Compound, System, Theory, Remark, "Change in ideal work of separation per segregant atom, Rice-Wang thermodynamic model, segregant on the Ti fracture surface (negative if embrittling) [eV]"
tungsten at the coincidence-lattice interface between the (111) face of Rh and the (0001) face of Ti, "one solute atom per 1.00 nm², matched at 16:13 surface cells, rotated by 13.9°, Ti strained by 1.6% and 1.6%", RPBE, "the same calculation in r2SCAN missed its lab check; an idealized interface, with no sites tried inside the Ti; the conductor would break within itself first", 3.13